Simulation summary

PBEsol predicts that Ti2Cr2C3N in R-3m has a lowest zone-centre optic mode frequency (negative when imaginary) of 120.8 1/cm. PET-OMat-S (machine-learned potential) gives Ga4Sb3PS4 in Cm (remark: doubtful: it relaxed to a cell whose proportions differ from the given one's by over 8%) a lowest zone-centre optic mode frequency (negative when imaginary) of 49.41 1/cm.